* nickel gallium antimonide Ni8GaSb2 (C2/m): r2SCAN meta-GGA average volume per atom 12.7 Å^3/atom